Computed values

| crystal | symmetry | functional | remark | formation energy [eV/atom] |
|---|---|---|---|---|
| trigonal Cs2 O6 Pd1 Te1 | P-3m1, No. 164 | r2SCAN meta-GGA | - | -1.3 |
| monoclinic Cd1 Mg3 S3 Te3 Zn2 | Pm, No. 6 | TM | doubtful: it includes the strain energy of another functional's geometry | -0.8 |
| orthorhombic Cd2 Mg5 Te8 Zn1 | Amm2, No. 38 | HSE06 hybrid DFT | - | -0.9 |
| AgBO2 | C2/c | HSE06 hybrid DFT | - | -1.6 |